Q: What does GFN1-xTB (tight binding) give for Nb (+1.8% shear strain between [110] and [001])?
A: The E(ε) − E(0) is 0.655 meV atom⁻¹ and the shear stress σ_s is 0.673 GPa.

Q: What does HSE06+D3 give for triclinic C₈H₆N₂O₂S₄ (space group P1̄, #2) (at 2 GPa)?
A: The distance from sulfur to the furthest atom in its first coordination sphere is 1.736 Å and the relative volume change is -11.61 %.

Task: estimate the r²SCAN result for trigonal RbCuInF₆ (space group P3̄1m, #162).
Answer: magnetization M 0.13 Bohr magnetons per atom

Q: What does vdW-DF give for alpha-nitrogen (N) (+1.5% shear strain between [001] and [110])?
A: The E(ε) − E(0) is 0.099 meV atom⁻¹ and the shear stress σ_s is 0.003 GPa.

Q: What does HSE give for Pt2AgCu3 (space group P4/mmm)?
A: The bulk modulus B is 154 GPa.

Task: estimate the PBEsol+D3(BJ) result for orthorhombic In₂B₂PAsSb₂ (space group Amm2, #38).
Answer: mean density of states in a window of roughly ±0.2 eV centred on E_F 0.446 states/eV per atom

Task: estimate the GGA-PBEsol result for trigonal YLuTi₂O₆ (space group P3̄m1, #164) (on the lattice of YLuAl2O6).
Answer: 589 nm reflectivity 22.23 %, real refractive index (589 nm) 1.319, imaginary refractive index (589 nm) 1.186, real refractive index (193 nm) 2.433 and imaginary refractive index (193 nm) 0.752

Task: estimate the r²SCAN result for Bi2Si3O9 (space group P63/m) (+1.2% uniaxial strain along [1-100]).
Answer: orientationally averaged effective hole mass (harmonic average) 2.030 m_e, E(ε) − E(0) 0.624 meV atom⁻¹ and σ (uniaxial, tension positive) 1.450 GPa

Task: estimate the GGA-PBEsol result for Au2CuSn (space group Fm-3m) (at 6 GPa).
Answer: mean density of states in a window of roughly ±0.2 eV centred on E_F 0.259 states/eV per atom and average v_F 9.720 10⁵ m/s

Q: What does r²SCAN-L give for cubic BeZrIrAl (space group F4̄3m, #216)?
A: The strong-absorption onset (α = 10 μm⁻¹) is 1.345 eV, the 589 nm reflectivity is 54.71 %, the real refractive index (589 nm) is 5.729, the imaginary refractive index (589 nm) is 2.307, the real refractive index (193 nm) is 1.879 and the imaginary refractive index (193 nm) is 2.738.

Task: estimate the r²SCAN result for trigonal Sn₅ZnSe₃Te₃ (space group P3m1, #156).
Answer: volume 36.3 A^3/atom

Task: estimate the DD-RSH-CAM result for rhombohedral Cs₂Rb₂HgSb₂ (space group R3̄m, #166).
Answer: calculated band gap E_g 1.73 eV